| compound | system | functional | remark | energy of the overall reaction per atom removed [eV] |
|---|---|---|---|---|
| β-ZrF4 (100) surface | reaction Zr* + 4 F* + iPrOH(g) → Zr vacancy + ZrF3(OiPr)(g) + HF(g) at a top Zr atom (originally bonded to 6 F), 1.54 nm² surface cell | HSE06-D3(BJ)//r2SCAN+rVV10 | r2SCAN+rVV10 missed its lab check on which materials etch | 3.38 |
| (-111)-oriented HfF4 surface | reaction Hf* + 4 F* + 3 Hhfac(g) → Hf vacancy + HfF(hfac)3(g) + 3 HF(g) at a top Hf atom (originally bonded to 6 F), 1.78 nm² surface cell | rev-vdW-DF2//r2SCAN+rVV10 | r2SCAN+rVV10 missed its lab check on which materials etch | 2.09 |
| fluorinated (-111) facet of m-ZrO2 carrying 18.0 F per square nanometre | reaction Zr* + 4 F* + 2 CH4(g) → Zr vacancy + ZrF2(CH3)2(g) + 2 HF(g) at a top Zr atom (originally bonded to 6 F; already out on the surface, 6.4 Å from its lattice site), rebuilt surface geometry, in-plane cell area 1.33 nm² | ωB97M-V//r2SCAN+rVV10 | r2SCAN+rVV10 missed its lab check on which materials etch; the surface has many rebuilt forms, and lower ones may exist; the surface is metastable, as it has a lower form | 7.30 |
| (01-12) surface of α-AlF3 at its pentacoordinate site | reaction Al* + 3 F* + PEt3(g) → Al vacancy + AlF3(PEt3)(g) at a top Al atom (originally bonded to 5 F), 1.92 nm² surface cell | rev-vdW-DF2//r2SCAN+rVV10 | not checked against measurements | 3.15 |